Compound; System; Method; Remark; Reaction energy per molecule relative to the uncoated surface and gas-phase molecules (negative = favorable) [eV]
pristine (111) facet of Pt; ordered monolayer of the phosphonic acid C12H11O3P (R-PO(OH)2 → RPO3H* + ½ H2, R = biphenyl-4-yl), molecular coverage 5 nm⁻², 2 per periodic cell; r2SCAN+rVV10 on rev-vdW-DF2 geometries; "not checked against measurements; includes a rearrangement of the surface"; -1.71
wurtzite ZnO, clean (10-10) surface; ordered monolayer of the phosphonic acid C12H11O3P (R-PO(OH)2 → RPO3H* + H*, R = biphenyl-4-yl, H* on a surface anion), molecular coverage 2.39 nm⁻², 2 per periodic cell; BEEF-vdW on rev-vdW-DF2 geometries; "not checked against measurements; protons moved, so the layer isn't quite the equation's product"; -3.43
clean rutile GeO2 (110) surface; ordered monolayer of the carboxylic acid C19H38O2 (R-COOH → RCOO* + H*, R = octadecyl, H* on a surface anion), molecular coverage 4.2 nm⁻², 3 per periodic cell; r2SCAN+rVV10 on rev-vdW-DF2 geometries; "not checked against measurements; sensitive to the slab's thickness"; -3.45
pristine (111) facet of Rh; ordered monolayer of the carboxylic acid C8H8O2 (R-COOH → RCOO* + ½ H2, R = benzyl), molecular coverage 3.22 nm⁻², 1 per periodic cell; optB88-vdW on rev-vdW-DF2 geometries; not checked against measurements; -1.59